Calculated properties

With optB86b-vdW, we obtain for Ir7V (space group Fm-3m, no. 225) a density of states within about 0.4 eV of the Fermi energy of 0.814 states/eV per atom. With PBEsol, we obtain for Sr2CaTaO6 (space group C2/m) an E_form of -2.88 eV per atom.